{"compound": "trigonal Hf2TaZrS8", "space_group": "P3m1", "method": "PBEsol+SOC", "mean density of states in a window of roughly ±0.4 eV centred on EF [states/eV per atom]": 0.253}
{"compound": "MgCu5S5Se", "space_group": "P3m1", "system": "+1.5% biaxial strain in the (0001) plane", "method": "MS-PBEl", "mean density of states in a window of roughly ±0.4 eV centred on EF [states/eV per atom]": 0.703, "strain energy per atom [meV/atom]": 2.102, "mean in-plane stress σ∥ (positive = tensile) [GPa]": 1.751}
{"compound": "monoclinic ordered Mo0.25W0.75Rh2", "space_group": "Pm", "method": "HSE06 hybrid DFT", "mean density of states in a window of roughly ±0.4 eV centred on EF [states/eV per atom]": 0.532}
{"compound": "tetragonal Ca4V3O10", "space_group": "I4/mmm", "method": "r2SCAN meta-GGA", "mean density of states in a window of roughly ±0.4 eV centred on EF [states/eV per atom]": 0.295, "spin polarization near EF [%]": 84.79, "max. atomic spin moment ms [μ_B]": 1.006}
{"compound": "TaCr6Ge6", "space_group": "P6/mmm", "method": "DFT (PBEsol)", "mean density of states in a window of roughly ±0.4 eV centred on EF [states/eV per atom]": 0.935}
{"compound": "hexagonal CoAl6Ge2", "space_group": "P-62m", "system": "P-62m-ordered, unlike-pair fraction 42%", "method": "HSE06 hybrid DFT", "mean density of states in a window of roughly ±0.4 eV centred on EF [states/eV per atom]": 0.274}
{"compound": "anticotunnite Mg2Si", "system": "under uniaxial strain of +0.8% in the [001] direction", "method": "vdW-DF-C09", "mean density of states in a window of roughly ±0.4 eV centred on EF [states/eV per atom]": 0.224}
{"compound": "Zr2CrHf2Mn", "space_group": "Cmcm", "method": "r2SCAN meta-GGA", "mean density of states in a window of roughly ±0.4 eV centred on EF [states/eV per atom]": 1.090}
{"compound": "Zn4Pb3SiAs8", "space_group": "C2", "method": "mBEEF", "mean density of states in a window of roughly ±0.4 eV centred on EF [states/eV per atom]": 0.125}
{"compound": "Sn9Si2C", "space_group": "P3m1", "method": "optB86b-vdW", "mean density of states in a window of roughly ±0.4 eV centred on EF [states/eV per atom]": 0.221}
{"compound": "orthorhombic RuIrO4", "space_group": "Pmn21", "system": "(001) biaxial strain, ε = +2.4%", "method": "r2SCAN meta-GGA", "remark": "doubtful: the average over energy may be far from the value at the Fermi level itself, and can even change the other way", "mean density of states in a window of roughly ±0.4 eV centred on EF [states/eV per atom]": 0.474}
{"compound": "NbMoSeTe3", "space_group": "P-6m2", "system": "-0.75% uniaxial strain along [1-100]", "method": "DFT-LDA", "mean density of states in a window of roughly ±0.4 eV centred on EF [states/eV per atom]": 0.546}